DFT results

## pristine Ta(110), C atom (in C10H8Mg; bonded to H, 2 C and Mg; one of 5 alike) of reacted MgCp2 (split into C10H8Mg (on Ta) and 2 × H (on Ta)), surface coverage 0.81 nm⁻²
PBEsol ΔSCF on r2SCAN+rVV10 geometries results
remark: not checked against measurements; other products may be lower
core-level C 1s binding-energy shift (relative to C bonded to H, 2 C and Mg in gaseous MgCp2, after adding the adsorbate-free surface's work function): -0.72 eV

## bare β-Si3N4(0001), C atom (bonded to 3 H and C; C-C 1.53 Å) of intact adsorbed GaEt3, coverage 0.67 per nm²
r2SCAN ΔSCF on r2SCAN+rVV10 geometries results
remark: not checked against measurements; the surface is metastable, as it has a lower form; partly dissociated, with a bond stretched by over 18%; at best metastable, as a reacted form is lower
ΔEB(C 1s) relative to C bound to 3 H and C in the free Ga(C2H5)3 molecule: 0.39 eV
initial-state part of the C 1s shift (relative to C bonded to 3 H and C in gaseous GaEt3): 1.45 eV
final-state (screening) component of the C 1s core-level shift relative to C bonded to 3 H and one C neighbour in gaseous triethylgallium: -1.06 eV

## clean TiN(100) surface, C atom (in C4H10Ga; bonded to 2 H, C and Ga; one of 2 alike) of the adsorbed product of the step GaEt3 → GaEt2* + Et*, surface coverage 0.86 nm⁻²
r2SCAN ΔSCF on r2SCAN+rVV10 geometries results
remark: not checked against measurements; the product may have lower forms
core-level C 1s binding-energy shift (relative to C bonded to 2 H, C and Ga in gaseous GaEt3, after adding the adsorbate-free surface's work function): -2.61 eV
initial-state part of the C 1s shift (relative to C bonded to 2 H, C and Ga in gaseous GaEt3, after adding the adsorbate-free surface's work function): -0.42 eV
final-state (screening) part of the C 1s shift (relative to C bonded to 2 H, C and Ga in gaseous GaEt3, after adding the adsorbate-free surface's work function): -2.19 eV

## cubic diamond (C), defect pair of substitutional Al and substitutional Sn, charge +1, atom: C with 3 C at 1.50 to 1.61 Å, 1 Al at 1.80 Å and 1 Sn at 2.37 Å, 1.8 Å from the defect
r2SCAN ΔSCF results
remark: such values missed their lab check; one k-point can split like atoms by about 0.3 eV
C 1s core-electron binding energy shift (ΔCEBE) relative to the pristine lattice: -0.36 eV
initial-state contribution to the C 1s core-level shift relative to the perfect crystal: -0.14 eV
core-hole screening component of the carbon 1s XPS chemical shift vs. the defect-free crystal: -0.22 eV